First-principles data

formula  symmetry  method  n(ω→0) from DMFT
Ba$_{8}$Mn$_{8}$O$_{21}$  Pm, monoclinic  PBEsol+DMFT at 600 K with no U on the anions, paramagnetic, at long wavelengths  2.47